DFT results

With transition-state theory on optB88-vdW//r2SCAN+rVV10, we obtain for MoCl5 adsorbed on a full inhibitor layer of N,N-dimethylaniline (bound by PhNMe2 → C8H10N* + ½ H2; 2.0 per nm²), less one molecule per cell, on bare Mo(110) (1.54 nm² cell, gas at 10 Pa) (remark: not checked against measurements; with estimated vibrations) a log10 of the equilibrium fractional coverage by the intact molecule, ignoring reactions (400 °C) of 0.0.
Calculations on tetragonal HfO2 in P42/nmc with Sn at 6.25% of the cation sites and uncompensated O vacancies at 3.12% of the O sites (no applied stress, one SQS realization with cell contents Hf30Sn2O62) with DFT-LDA (remark: the same calculation in r2SCAN+rVV10 missed its lab check; the tetragonal cell is distorted, and is tetragonal only on average; the cell is held, and may deform if free) yield a mean static permittivity (at fixed strain) of 42.4, a lowest principal static permittivity (at fixed strain) of 22.6, a middle principal static permittivity (at fixed strain) of 48.8 and a highest principal static permittivity (at fixed strain) of 55.8.
Calculations on Mg on Al's site in B2 RuAl (space group Pm-3m) with RPBE (remark: not checked against measurements) yield a relaxation volume of 3.4 Å³, a slope of the formation energy with tensile biaxial strain in the (001) plane of -44 meV/% and a slope of the formation energy with tensile strain under uniaxial stress along [100] of -15 meV/%.
With PBE0-D3(BJ), we obtain for the gas-phase reaction Y(OtBu)3 → Y(OtBu)2 + OtBu a Y-O distance to the leaving ligand in the reactant of 2.025 Å, a total Wiberg-Mayer bond order to the leaving ligand of 0.89, a relaxed force constant of the bond that breaks of 291 N/m, a Bader charge on the leaving ligand in the reactant of -0.74 e and an electronic dissociation energy to unrelaxed fragments of 461 kJ/mol.
With B2GP-PLYP-D3(BJ)//ωB97X-D3(BJ), we obtain for gaseous RuOF4 (name: tetrafluorooxoruthenium) (remark: not checked against measurements; a ground state's spin is unsure) an adiabatic electron affinity of 4.16 eV and an anion vertical detachment energy of 4.38 eV.
With r2SCAN+rVV10, we obtain for a coherently strained Ti film on bare TaC(100) (remark: this method missed its lab check on wetting) an energy per atom to add monolayer 1 from the unstrained bulk metal (negative if it wets) of -0.11 eV, an energy per atom to add monolayer 2 from the unstrained bulk metal of -0.20 eV, an energy per atom to add monolayer 3 from the unstrained bulk metal of 0.16 eV, a change in surface energy from the first monolayer, against the bulk metal of -0.18 J/m² and a binding energy per atom of the first monolayer against free atoms (positive if bound) of 4.98 eV.
Calculations on the reaction Si-N + CH3OH → Si-OCH3 + H-N of one molecule with one Si-N bond in hydrogenated amorphous silicon carbon nitride (SiCN:H) with 39 at.% H (model composition Si36N22C28H54) (at one 1.77 Å bond chosen for its low-energy transition state, attacked Si coordinated by 2 N and 2 C, leaving N by 1 H and 2 Si at 116° and 118° to that bond) with r2SCAN+rVV10 (remark: the glass is a bond-switching model) yield a calculated gap of the cell at Γ (before the molecule comes) of 3.94 eV and a calculated gap of the cell at Γ (with the molecule beside it, before it reacts) of 4.04 eV.
Calculations on a B atom occupying a Si lattice site next to a N atom occupying an O lattice site in α-quartz silica (space group P3_221) (charge +1, spin 1/2, about C1 symmetry, nucleus: B with 2 O at 1.32 to 1.33 Å and 1 N at 1.54 Å, part of the defect, 1.54 Å from the atom with the most spin) with hybrid DFT (HSE06) (remark: in a test radical the isotropic part was over 25% off the all-electron value) yield an isotropic ¹¹B hyperfine coupling a of -21.1 MHz and an axial ¹¹B hyperfine coupling b (A∥ = a + 2b) of 2.77 MHz.
With B2GP-PLYP-D3(BJ)//ωB97X-D3(BJ), we obtain for gaseous TiCl3(OEt) (name: trichloro(ethoxo)titanium) (remark: not checked against measurements) a vertical ionization energy of 11.18 eV, a vertical electron affinity of 1.24 eV, an adiabatic electron affinity of 1.96 eV and an anion vertical detachment energy of 2.50 eV.
Calculations on NO* on Rh(111) (slab area 1.01 × 10⁻¹⁴ cm² per cell) with rev-vdW-DF2 (remark: lies above a mixture of thinner and denser layers in rev-vdW-DF2) yield a mean adsorption energy per adsorbate (negative if bound) (13.9 per nm²) of -2.07 eV.
With HSE06 on r2SCAN+rVV10 geometries, we obtain for monolayer GaSe-type AlS on a polar monolayer of CuInP2S6 (√3×√3 on 1×1 cells, rotated by 30°, the polar layer strained to fit, the polar layer's dipole away from GaSe-type AlS, which lies on its side without the Cu) (remark: not checked against measurements) a valence band maximum relative to the vacuum above (at 0.73 of the way from Γ to M in the supercell's folded zone) of -6.704 eV, a share of the valence band maximum on layer 1 from the bottom of 6 %, a share of the valence band maximum on layer 2 from the bottom of 94 %, a conduction band minimum relative to the vacuum above (at Γ in the supercell's folded zone) of -4.378 eV, a share of the conduction band minimum on layer 1 from the bottom of 99 % and a share of the conduction band minimum on layer 2 from the bottom of 1 %.
Calculations on an In atom (bonded to 5 O; 3.82 Å from the defect) at an O vacancy (charge 0; the missing O was bonded to 2 In and 3 Zn; nearest metals Zn at 1.7 Å, In at 2.0 Å, Zn at 2.2 Å, Zn at 2.6 Å and In at 2.6 Å) in amorphous In-Zn oxide (In:Zn = 1:1) with HSE06 on r2SCAN geometries (remark: such values missed their lab check, which had only other elements; a learned potential made the glass) yield a quadrupole coupling C_Q of ¹¹⁵In of 252 MHz.
Calculations on a Zn atom (neighbours O at 1.90, 1.95, 2.02 and 2.02 Å; nearest metal Ga at 2.81 Å; 2.21 Å from the defect) at an O vacancy (charge +2; the missing O was bonded to 1 Ga and 2 Zn; nearest metals Ga at 1.8 Å, Zn at 2.1 Å, Zn at 2.2 Å, Ga at 3.2 Å and Zn at 3.5 Å) in amorphous Ga-Zn oxide (Ga:Zn = 1:1) with r2SCAN ΔSCF (remark: not checked against measurements; a learned potential made the glass; without the cell's charged background, about 0.2 eV higher per unit of positive charge) yield a core-level Zn 2p binding-energy shift (relative to its element's mean in the defect-free film) of 0.04 eV.
Calculations on the gas-phase reaction GeCl3(NEtMe) → GeCl3(NHMe) + C2H4 with transition-state theory on ωB97M-V//PBE0-D3(BJ) (remark: not checked against measurements) yield a log10 of the high-pressure rate constant in s⁻¹ (200 °C) of -20.4, a log10 of the high-pressure rate constant in s⁻¹ (300 °C) of -14.5 and a log10 of the high-pressure rate constant in s⁻¹ (400 °C) of -10.3.
With harmonic transition-state theory on optB88-vdW//rev-vdW-DF2, we obtain for the reaction TiCpCl3* + SiH3* → TiCpCl2* + SiH3Cl* on Si-terminated C54-TiSi2(111) (remark: the same calculation in rev-vdW-DF2 missed its lab check on barriers; only an estimate, as no saddle converged) a log10 of the forward rate constant in s⁻¹ (200 °C, per site at unit coverages) of 6.2, a log10 of the forward rate constant in s⁻¹ (300 °C, per site at unit coverages) of 7.2 and a log10 of the forward rate constant in s⁻¹ (400 °C, per site at unit coverages) of 7.8.
Calculations on cleavage of the CF3–CH2OH bond in gas-phase CF3CH2OH (parent molecule: 2,2,2-trifluoroethanol) with CCSD(T)//ωB97X-D3(BJ) (remark: not checked against measurements) yield a bond dissociation energy at 0 K of 4.11 eV.